First-principles data

* strontium phosphide(10-10) slab in P-3m1, No. 164, 4.4 Å thick: mBEEF work function Φ 2.79 eV
* LaGa4Al in Cmcm, No. 63: SevenNet-0 (machine-learned potential) compression modulus 59 GPa
* TiPdNiGa(1 1 0) slab in F-43m, No. 216, 4.2 Å thick: PBEsol E_surf 1.70 J m⁻²
* NaTmS2O8(0 1 0) slab in P21/m, No. 11, 6.9 Å thick: r2SCAN EA 6.33 eV
* Ni2CuAl5 in R3m, No. 160, neutral vacant Al site (site 2 of 5), 32-atom simulation cell: PBEsol density of states N(E) averaged over approximately E_F ± 0.4 eV 0.492 states/eV per atom
* A15 Mo3Al, Ag atom occupying a Mo lattice site, site fraction 1/24: PBEsol ΔE_sub 2.48 eV
* Sr4SiGeO8 in Pc, No. 7: rigid-ion Morse (force field) compression modulus 71 GPa
* FeAlSi in I4mm, No. 107, Zn atom occupying an Al lattice site, site fraction 1/9: r2SCAN density of states N(E) averaged over approximately E_F ± 0.4 eV 0.138 states/eV per atom, electron spin polarization in an energy window around E_F 96.88 %, total spin magnetic moment of the cell 8 Bohr magnetons, largest local magnetic moment (spin contribution) 1.147 Bohr magnetons
* Pt4AgZn5 in P4/mmm, No. 123, neutral vacant Zn site (site 2 of 3), 40-atom host supercell, chemical potentials taken from the elemental phases: MACE-MPA-0 (machine-learned potential) defect formation enthalpy ΔH_f 1.05 eV
* 1T-tantalum disulfide: LAK density of states N(E) averaged over approximately E_F ± 0.4 eV 0.453 states/eV per atom
* lithium oxide, slab model of the (311) surface, thickness: approx. 14 Å: HSEsol calculated direct gap E_g,dir 4.214 eV
* Mg4LaIr2(0 0 1) slab in P42/mnm, No. 136, 10.0 Å thick: vdW-DF density of states N(E) averaged over approximately E_F ± 0.2 eV 0.436 states/eV per atom
* CuC4NH3I in P-1, sheet, 2 layers: LDA VBM depth below vacuum 4.51 eV
* Hf2RuSi2 in C2/m, No. 12, neutral vacant Hf site (15-fold site), 30-atom host supercell, chemical potentials taken from the elemental phases: r2SCAN defect formation enthalpy ΔH_f 4.11 eV
* B5P2AsBiSb in P1: PBEsol electron band mass 0.28 m₀
* plutonium trichloride(0001) slab in P63/m, No. 176, 6.2 Å thick: LDA+U net magnetic moment μ 1.25 Bohr magnetons per atom